1. Fe4Ni3Si in Immm: r2SCAN total magnetic moment per atom 1.62 μB/atom
2. C7H13O8N in P1: r2SCAN+rVV10 effective mass of electrons at an angle of 14° to the crystallographic b axis 2.5 m₀, m_n* at 16° to the bc-plane normal 7.6 m₀
3. Co2NbSn in Fm-3m: r2SCAN imaginary part of the interband dielectric function at 0.5 eV 15, imaginary part of the interband dielectric function at 0.75 eV 10, imaginary part of the interband dielectric function at 1 eV 7.8, imaginary part of the interband dielectric function at 1.25 eV 6.3, imaginary part of the interband dielectric function at 1.5 eV 6.1, imaginary part of the interband dielectric function at 2 eV 25
4. intermetallic Y4Pd2Ga5 in P2/m: r2SCAN free-carrier plasma frequency 3.97 eV, rms Fermi velocity ⟨v_F²⟩^(1/2) 4.98 ×10⁵ m/s, ρλ 16.7 ×10⁻¹⁶ Ω m², smallest intraband plasma frequency 2.99 eV, maximum plasma energy ħω_p 5.09 eV, best-axis ρλ 10.8 ×10⁻¹⁶ Ω m²
5. intermetallic Ti5Pd6Al in Immm: r2SCAN free-carrier plasma frequency 2.99 eV, rms Fermi velocity ⟨v_F²⟩^(1/2) 2.59 ×10⁵ m/s, ρλ 16.5 ×10⁻¹⁶ Ω m², smallest intraband plasma frequency 2.60 eV, maximum plasma energy ħω_p 3.25 eV, best-axis ρλ 14.0 ×10⁻¹⁶ Ω m²
6. LaBN2 in R-3c: r2SCAN size of the B NMR quadrupolar coupling C_Q 2.64 MHz, max. NQR freq. (B) 1.32 MHz
7. potassium thorium oxide (K2ThO3) in C2/m: r2SCAN E above hull 0.0 meV/atom, E_coh 5.51 eV per atom, density 5.33 g/cm3, DFT+SOC formation energy -2.813 eV per atom; vs observed: K2ThO3 (monoclinic, Li2TiO3 type, C2/c): density 5.4 g/cm³ (experimental density)
8. Sr2Ti4O9F2 in C2/m: r2SCAN E above hull 2 meV/atom, E_coh 6.44 eV per atom, density 4.36 g/cm3
9. intermetallic Y2ScAl in P4/mmm: r2SCAN density of electronic states at ε_F 0.82 per eV per atom
10. Sc5ZrAu4 in P4/mmm: r2SCAN worst-axis resistivity scaling figure of merit ρ_0 × λ 30.0 ×10⁻¹⁶ Ω m²
11. silicon monotelluride (SiTe) in P-3m1: r2SCAN+rVV10 heat of formation 0.05 eV per atom
12. ZrTi2NiPd3As4 in Pm: r2SCAN mean Zr Bader volume 13.6 Å^3, mean Ti Bader volume 10.6 Å^3, mean Ni Bader volume 13.4 Å^3, mean Pd Bader volume 17.6 Å^3, mean As Bader volume 20.3 Å^3
13. intermetallic WFePd6 in P4/mmm: r2SCAN mean W Bader volume 13.8 Å^3, mean Fe Bader volume 11.4 Å^3, mean Pd Bader volume 15.4 Å^3
14. MgAl4O7 in C2/c: r2SCAN number of 3p electrons per aluminum atom in filled states 0.7, Al 3p-band center vs. VBM (occupied states) -3.37 eV, number of 2p electrons per oxygen atom in filled states 5.3, O 2p-band center vs. VBM (occupied states) -2.34 eV
15. AgCuRe2O8 in C2/m: r2SCAN+rVV10 shifted to the HSE06 gap refractive index n for 589 nm light polarised at 17° to the c axis 2.32, RI at 589 nm (vibration direction 38° from a) 2.67, refractive index along the b axis at 589 nm 3.08
16. NbSeCl3 in P2/c: r2SCAN+rVV10 heat of formation -1.40 eV per atom